With CCSD(T)-corrected RPA+rSE//r²SCAN+rVV10, we obtain for acetylacetone (enol) adsorbed on Si(100)-(2×1), with one Cl on each dimer atom (coverage 0.85 per nm², intact) (remark: not checked against measurements) an adsorption energy (negative if bound) of -0.40 eV.
With RPBE-D3//r²SCAN+rVV10, we obtain for Mo(NMe2)4 adsorbed on amorphous SiO2 with 2.1 OSiMe3 and 2.1 OH per nm² (coverage 0.69 per nm², intact) (remark: not checked against measurements; one small patch, and a learned potential made the glass; the surface is metastable, as it has a lower form) an adsorption energy (negative if bound) of -0.78 eV.
Calculations on amorphous HfO₂ with 6.7 F per nm², with adsorbed H₂S (coverage 0.84 per nm², intact) with RPA+rSE@PBEsol//r²SCAN+rVV10 (remark: not checked against measurements; one small patch, and a learned potential made the glass; the surface is metastable, as it has a lower form) yield an adsorption energy (negative if bound) of -0.83 eV.
With rev-vdW-DF2//r²SCAN+rVV10, we obtain for the N₂O adsorption complex on OH-covered amorphous Al₂O₃, with 7.2 OH groups/nm² (coverage 0.90 per nm², intact) (remark: not checked against measurements; one small patch, and a learned potential made the glass; the surface is metastable, as it has a lower form) an adsorption energy (negative if bound) of -0.37 eV.
Calculations on BF₃ on O-precovered Ru(0001) (quarter monolayer, hcp hollows, 2×2 periodicity) (coverage 0.99 per nm², intact) with rev-vdW-DF2 (remark: not checked against measurements) yield an adsorption energy (negative if bound) of -0.47 eV.